Calculated properties

We ran GGA-PBEsol on fluoroperovskite CsCaF$_3$ and found that its cell volume per atom is 18 Å3/atom. We ran GGA-PBE on SnSi2Ge3 [I-4m2] (-3% biaxial strain in the (001) plane) and found that its cell volume per atom is 23 Å3/atom.